crystal	symmetry	case	functional	result
Be35PdSe36	Cm	-	DFT (r2SCAN)	formation enthalpy -0.82 eV atom⁻¹
ZnMoO4	C2/m	-	r2SCAN+U+rVV10	magnetic moment 0.00 μ_B/atom
FeCoAl2	P4/mmm	-	DFT (r2SCAN)	G-modulus 108 GPa; Young's modulus (Y) 254 GPa
tetragonal TiPt2Cu(001) surface	I4/mmm	-	DFT (r2SCAN)	E_surf 2.39 J/m2
cubic BiGa15N16(110) surface	Im-3m	-	DFT (r2SCAN)	E_vac − E_VBM 4.44 eV
orthorhombic Y3GaS2	Cmcm	-	r2SCAN+rVV10	formation enthalpy -1.80 eV atom⁻¹
tetragonal PrPd2Si2(104) surface	I4/mmm	-	DFT (r2SCAN)	E_surf 1.40 J/m2
monoclinic Sc4V23PtGe24	C2	-	DFT (r2SCAN)	bulk modulus 139 GPa
rhombohedral ordered InSe0.5S0.5	R3m	-	r2SCAN, averaged at 300 K	direction-averaged hole mass 0.35 m₀
rhombohedral Sr3Nb2O8	R-3m	-	HSEsol	computed E_g 5.79 eV
trigonal Ca2Au6Sb(21-30) surface	P-3	-	DFT (r2SCAN)	E_surf 0.72 J/m2
Y11Ni4In9	Cmmm	-	DFT (r2SCAN)	V/N 23.6 Å³/atom
rhombohedral CrTi3Te8	R-3m	-	r2SCAN+rVV10	magnetic moment 0.00 μ_B/atom
tetragonal ordered In0.5Al0.5Sb	P-4m2	-	hybrid DFT (HSE06)	computed direct band gap 1.17 eV; bandgap calculated with spin–orbit coupling (SOC) 0.93 eV
tetragonal HfSeI	P42/mmc	-	r2SCAN+rVV10	G-modulus 36 GPa; Young's modulus (Y) 86 GPa
orthorhombic TiFeGe2	Pbam	Na in dilute solid solution	DFT (r2SCAN)	dissolution energy of sodium 0.69 eV; solution energy of Na at the solubility limit 1.11 eV; Na solute misfit volume ΔV 5.5 Å³
RbScO2	R-3m	(10-11) surface	DFT (r2SCAN)	E_surf 0.56 J/m2
orthorhombic Mn2CoAl2B2	Cmmm	-	DFT (r2SCAN)	density ρ 5.72 g/cm³; E_hull (compound itself excluded from the hull) 18 meV atom⁻¹; E_coh per atom 4.82 eV atom⁻¹; DOS(E_F) 0.37 per eV per atom
monoclinic titanium(IV) carbonate(010) surface	P21/c	-	r2SCAN+rVV10	E_surf 0.92 J/m2
Hf3CoGe3	C2/m	-	DFT (r2SCAN)	lowest E_f (antisite pair) 1.27 eV
rhombohedral PdCu6	R-3m	-	r2SCAN-L	density ρ 9.40 g/cm³; DOS(E_F) 0.31 per eV per atom
orthorhombic NdOs2GeC	Cmcm	-	DFT (r2SCAN)	V/N 16.3 Å³/atom
orthorhombic Ca2PO3N	Pnma	-	the study of doping limits (r2SCAN, against HSE06's band edges)	p-type doping limit relative to the valence band maximum 2.13 eV; n-type doping limit below the conduction band minimum 2.36 eV
monoclinic Na2ZrS3	C2/m	-	hybrid DFT (HSE06)	computed direct band gap 2.85 eV; bandgap calculated with spin–orbit coupling (SOC) 2.68 eV